With r²SCAN, we obtain for Pb3SnO6 [R-3] a Debye temperature from elastic constants of 321.5 K.